First-principles data

| Crystal | Space group | Theory | Result |
|---|---|---|---|
| Na₄LiCu₅O₆F₂ | P2₁/m | DFT-r2SCAN | D_calc 4.40 g/cm³; ΔE vs. competing phases 35 meV/atom; cohesive energy per atom 3.92 eV atom⁻¹; electronic DOS g(EF) 0.13 per eV per atom |
| K₇In₇Al₂S₁₆ | P1 | r2SCAN+rVV10 | modulus of rigidity 12 GPa; modulus of elasticity 33 GPa |